Simulation summary

Compound  Symmetry  Theory  Result
KSi  I4₁/acd  DFT-r2SCAN  field gradient Vzz (Si) -1.22 ×10²¹ V/m²; field gradient's asymmetry (Si) 0.68
Cs2AcBiSe4  P2/m  r2SCAN shifted to the HSE06 gap + spin-orbit coupling  theoretical onset above band gap 0.30 eV; onset of direct absorption at 10 per μm 2.40 eV; direct absorption at 589 nm 0.98 per μm; efficiency of an ideal solar cell 0.5 μm thick by direct absorption 16.9 %
Ni2O(SO4)  C2/m  r2SCAN+U  elastic constant (C46) 16.4 GPa
MnRaP₂O₇  P-1  r2SCAN+U  hole mass (at 4° from [110]) 22 m_e
Sn₃Ni₂Ca₃  C2/m  DFT-r2SCAN  volume 23.6 Å³ per atom
Au₆AgPd  P4/mmm  DFT-r2SCAN  interband ε2 (0.5 eV) 57; interband ε2 (0.75 eV) 20; interband ε2 (1 eV) 10; interband ε2 (1.25 eV) 7.8; interband ε2 (1.5 eV) 9.3; interband ε2 (2 eV) 9.0
WZrMn₂O₈  Cmmm  r2SCAN+U  mean Bader charge (Mn) 1.89 e; mean Bader charge (Zr) 2.69 e; mean Bader charge (W) 3.20 e; mean Bader charge (O) -1.21 e
Zr3Rh2In3  P-62m  DFT-r2SCAN  electrons per atom (filled shells, Zr 4d) 3.0; band centre from the Fermi level (filled shells, Zr 4d) -2.37 eV; electrons per atom (filled shells, Rh 4d) 8.3; band centre from the Fermi level (filled shells, Rh 4d) -2.97 eV; electrons per atom (filled shells, In 5s) 1.1; band centre from the Fermi level (filled shells, In 5s) -6.08 eV
C₂₀H₁₄MnO₁₀  P-1  r2SCAN+rVV10  hole mass (along [110]) 4.8 m_e
NbAlCa₂O₆  C2/m  DFT-r2SCAN  electrons per atom (filled shells, Al 3p) 0.7; band centre from the valence band top (filled shells, Al 3p) -3.94 eV; electrons per atom (filled shells, Nb 4d) 2.6; band centre from the valence band top (filled shells, Nb 4d) -3.77 eV; electrons per atom (filled shells, O 2p) 5.1; band centre from the valence band top (filled shells, O 2p) -2.21 eV
Li₂C₂N₈·2H₂O  P-1  r2SCAN+rVV10  elastic constant (C11) 43.0 GPa; elastic constant (C12) 11.9 GPa; elastic constant (C13) 18.9 GPa; elastic constant (C22) 112 GPa; elastic constant (C23) 36.9 GPa; elastic constant (C33) 89.6 GPa
MoBaO₃  Cm  r2SCAN+U shifted to the HSE06 gap  refractive index at 589 nm (perpendicular to the bc plane) 2.28; refractive index at 589 nm (along b) 2.26; refractive index at 589 nm (along c) 2.77